[MACE-MPA-0 (machine-learned potential)] guanajuatite (Bi2Se3), -1.5% biaxial strain parallel to (001): E(ε) − E(0) = 2.003 meV/atom, average in-plane stress (σ_xx + σ_yy)/2 (tensile > 0) = -0.725 GPa